Simulation summary

the gas-phase protolysis HfI4 + CH3C(O)OH → Hf(CH3C(O)O)I3 + HI by ωB97X-D3(BJ) → r(Hf–I) of the reacting bond in the first reactant 2.64 Å, Mayer's bond order for the reacting hafnium-iodine bond in the first-listed reactant 1.26, atomic charge of Hf in the first reactant from Hirshfeld population analysis 0.39 e, bond distance d(H–O) (reactant 2, reacting bond) 0.97 Å, Mayer bond order of the second reactant's reacting hydrogen–oxygen bond 0.95